First-principles data

LDA gives S substituting for Te in Y2BiTe [R-3m] (1 in 7) a density of states within about 0.4 eV of the Fermi energy of 0.393 states/eV per atom. r2SCAN predicts that the Ti_V defect in C15 TaV2 (1 in 16) has a density of states within about 0.4 eV of the Fermi energy of 1.374 states/eV per atom. r2SCAN predicts that the Sn_Al defect in RuNiGaAl [Pmmm, #47] (12.5% Sn) has a density of states within about 0.4 eV of the Fermi energy of 0.345 states/eV per atom. r2SCAN+rVV10 predicts that the S_Te defect (site 1 of 2) in SnTe2 (tin ditelluride) [P6_3mc, #186] (1 in 16) has a density of states within about 0.4 eV of the Fermi energy of 0.418 states/eV per atom. LDA predicts that the neutral Ge_Ti defect (8-fold site) in ordered Zr2.5Ti2.5Ge3 [Amm2, #38] (32-atom cell) has a density of states within about 0.4 eV of the Fermi energy of 0.659 states/eV per atom. r2SCAN predicts that the neutral H_i defect in ordered InAs0.6Sb0.4 [C2/m, #12] (30-atom cell) has a density of states within about 0.4 eV of the Fermi energy of 0.449 states/eV per atom. HSEsol gives NbW2S3Te2Se [Cm, #8] a density of states within about 0.4 eV of the Fermi energy of 0.247 states/eV per atom. r2SCAN predicts that the Ge_Ga defect in MAX-phase Mo2GaC (1 in 8) has a density of states within about 0.4 eV of the Fermi energy of 0.546 states/eV per atom.